Computed values

According to DFT-PBEsol, the band of the Hf-N stretch of N bonded to two C and Hf (mixed with the rock of CH3 bonded to N; symmetric N-C stretch of CH3 bonded to N; the higher in wavenumber of 2 such; one mode per cell) at the reacting site after the step HfCp(NMe2)3 → Hf(C5H5)(NMe2)2* + NMe2* on pristine Si(100) in the p(2×2) asymmetric-dimer structure (slab model with a cell area of 1.2 nm²) (remark: the product may have lower forms) has a band position (harmonic approximation) of 523 1/cm.